Calculated properties

With PBEsol, we obtain for In₃Ga₂P₃As₂ (R3m, #160) (under 3 GPa) a cell volume per atom of 23 A^3/atom.